Calculated properties

We ran PBEsol on TaWAs2 [Amm2] and found that its density of states within about 0.4 eV of the Fermi energy is 0.550 states/eV per atom and its ΔE_mix vs. Cmcm WAs and Cmcm TaAs is 7.982 meV atom⁻¹. When SrTcO3 [C2/m] is calculated with MACE-MPA-0 (machine-learned potential), the volume is 15.8 Å³/atom. We ran HSE06 on the (11-20) surface of Sr2Au2PAs [P-6m2] (6.6 Å film) and found that its calculated electronic band gap is 0.44 eV. When the point defect Mn_Si in 1T-SiTe2 (1-in-9 replacement) is calculated with rev-vdW-DF2 (remark: doubtful), the density of states within about 0.4 eV of the Fermi energy is 0.421 states/eV per atom and the total spin magnetic moment of the cell is 2.53 μ_B. When the (100) surface of SrMgPtGa2 [Imm2] (8.7 Å thick layer) is calculated with LDA, the calculated electronic band gap is 0.00 eV. We ran LDA on the (100) surface of SrIr2Si2 [I4/mmm] (4.1 Å thick layer) and found that its density of states within about 0.2 eV of the Fermi energy is 0.625 states/eV per atom. When Sr3Ni3Ga4 [R3m] is calculated with PET-OMat-S (machine-learned potential), the volume is 21.9 Å³/atom. When the point defect Mn_Cu in CsCu4S3 [P4/mmm] (1-in-16 replacement) is calculated with r2SCAN, the substitutional energy is -1.39 eV. We ran LDA on a two-dimensional (2D) nanosheet of ordered Hf0.5Zr0.5S0.5Se1.5 [Cm] (N = 3 layers) and found that its E_vac − E_CBM is 5.51 eV. We ran HSE06 on the (100) surface of ordered In0.5Al0.5Sb [P-4m2] (20.2 Å thick layer) and found that its mean nearest-neighbour (NN) spacing is 2.727 Å, its height difference between the highest and lowest nuclei in the film is 18.78 Å and its minimum interatomic distance is 2.632 Å. When the (100) surface of ordered Cd0.5Zn0.5S [Pna2_1] (10.2 Å thick layer) is calculated with PBEsol, the surface energy σ is 0.43 J/m2. When the point defect Ge_Si in WRu3Si2 [P4/mmm] (dopant: Ge, 25%) is calculated with EV93, the density of states within about 0.4 eV of the Fermi energy is 0.442 states/eV per atom.